According to PBE+D3(BJ), WMoS2Se2 (P3m1) (-1.2% biaxial strain in the (0001) plane) (remark: doubtful: the gap is so narrow that the bands may be inverted) has a hole effective mass mh* harmonically averaged over directions of 0.788 mₑ.
At the AM05 level, HfWO5 (I4mm) (remark: doubtful) shows a hole effective mass mh* harmonically averaged over directions of 1.522 mₑ.
According to PBEsol, perovskite RbMnF3 (Pm-3m) (-2% biaxial strain in the (001) plane) (remark: doubtful) has a hole effective mass mh* harmonically averaged over directions of 2.653 mₑ.
At the PBEsol level, CdZnMo2O8 (P2) (under biaxial strain of -0.8% in the (100) plane) (remark: doubtful) shows a hole effective mass mh* harmonically averaged over directions of 1.066 mₑ.
At the PBE level, SnSiO4 (Imm2) (remark: doubtful) shows a hole effective mass mh* harmonically averaged over directions of 3.237 mₑ.
At the rSCAN level, K2TaNbO6 (P4/mmm) (P = 8 GPa) (remark: doubtful) shows a hole effective mass mh* harmonically averaged over directions of 1.441 mₑ.
At the PBE+D4 level, α-NaS (P-62m) shows a hole effective mass mh* harmonically averaged over directions of 1.070 mₑ.
At the PBEsol level, α-cristobalite SiO2 (P41212) (uniaxial strain ∥ [110]: +1%) shows a hole effective mass mh* harmonically averaged over directions of 1.721 mₑ, a strain energy per atom of 0.045 meV per atom and an axial stress under uniaxial loading (tensile positive) of 0.534 GPa.
According to PBE+D3(BJ), WMo3S5Se3 (Cm) has a hole effective mass mh* harmonically averaged over directions of 0.775 mₑ.
At the PBEsol level, AgCrS2 (R3m) (uniaxial strain ∥ [1-100]: -1.5%) (remark: doubtful) shows a hole effective mass mh* harmonically averaged over directions of 0.951 mₑ.
At the PBEsol level, Mg2Zn3O5 (Cm) (shear strain of +3% between the [010] and [001] directions) shows a hole effective mass mh* harmonically averaged over directions of 0.760 mₑ, a strain energy per atom of 1.205 meV per atom and a stress in shear of 1.086 GPa.
According to PBEsol, BiGa2N3 (Cm) has a hole effective mass mh* harmonically averaged over directions of 1.420 mₑ.
At the PBE level, CsScMo2O8 (P-3m1) (uniaxial strain ∥ [1-100]: +1%, transverse dimensions constant) (remark: doubtful) shows a hole effective mass mh* harmonically averaged over directions of 3.491 mₑ.
At the PBE level, SrSn2O3 (P21/m) shows a hole effective mass mh* harmonically averaged over directions of 0.930 mₑ.
At the PBE+D2 level, Al2AsSb (P3m1) shows a hole effective mass mh* harmonically averaged over directions of 0.225 mₑ.
At the PBE level, LiCaP (P-62m) shows a hole effective mass mh* harmonically averaged over directions of 0.328 mₑ.
At the PBEsol level, GeSi5N8 (Pm) (shear strain of +3.38% between the [001] and [010] directions) shows a hole effective mass mh* harmonically averaged over directions of 1.026 mₑ.
According to r²SCAN+rVV10, As4Sb2STe8 (C2/m) (remark: doubtful: the gap is so narrow that the bands may be inverted) has a hole effective mass mh* harmonically averaged over directions of 0.238 mₑ.
According to PBE, RbKMnF4 (I4mm) has a hole effective mass mh* harmonically averaged over directions of 1.210 mₑ and a largest local spin magnetic moment μ_spin of 4.463 Bohr magnetons.
At the PBEsol level, Sn3Si3N8 (Pm) (biaxially strained by +2.4% in the (010) plane, cell otherwise fixed) (remark: doubtful) shows a hole effective mass mh* harmonically averaged over directions of 1.913 mₑ.
According to r²SCAN+D4, MgLa2O4 (I4/mmm) has a hole effective mass mh* harmonically averaged over directions of 1.766 mₑ.
At the PBE+D3(BJ) level, Mg2Cd2HgSe5 (R3m) (constrained to the Mg2Cd2HgS5 lattice) shows a hole effective mass mh* harmonically averaged over directions of 0.227 mₑ.
According to TPSS, NaAgCl2 (P3m1) (remark: doubtful) has a hole effective mass mh* harmonically averaged over directions of 1.512 mₑ.
At the RPBE level, Al3PAs2 (Cmc21) (uniaxial strain ∥ [010]: +3%) shows a hole effective mass mh* harmonically averaged over directions of 0.355 mₑ.